Simulation summary

Ti6CSb [R-3], Bi substituting for Sb, 1 in 4 | SevenNet-0 (machine-learned potential) | energy of substitution: 1.00 eV
S8 Sn3 Ti1 [P2/m, No. 10], nanosheet, 2 monolayers | rev-vdW-DF2 | average electron effective mass: 0.46 m0
Al3 In1 N6 Sc2 [Pmm2, No. 25], substitutional Zn impurity at the Al site (site 3 of 3), substitution level 1/12 | PET-OMat-S+D3(BJ) (machine-learned potential) | energy of substitution: 3.63 eV
Ag2 In2 S6 Si1 [Cc, No. 9] | HSE06 | computed maximum gap around the Fermi energy: 2.161 eV | computed E_gap (HOMO-LUMO): 2.161 eV; vs lab value: optical gap 2.06 eV (single crystal, 200 K)
Ge1 O8 Si1 Sr4 [Pc, No. 7] | r²SCAN | E_form: -3.05 eV atom⁻¹
Cs1 Pd1 Rb1 Se2 (100) [Imm2, No. 44], film thickness 11.5 Å | PET-OMat-S+D3(BJ) (machine-learned potential) | surface energy per unit area: 0.75 J m⁻²
Ga1 Ru3 Ti2 [P4/mmm, No. 123], neutral Ru vacancy defect (next to 8 Ti), 24-atom simulation cell, with respect to the elemental phases | r²SCAN+SOC | defect formation enthalpy ΔH_f: 3.24 eV
Hg3 O8 Sr4 Zn1 [R3̄m, No. 166] | MACE-MPA-0+D3(BJ) (machine-learned potential) | elastic tensor component C44: 4.02 GPa | highest Γ-point phonon frequency of the simulation cell: 704.7 1/cm | ΔH_mix relative to SrZnO₂ (R3̄m) and SrHgO₂ (R3̄m): -0.415 meV atom⁻¹ | isotropic Poisson ratio (VRH): 0.389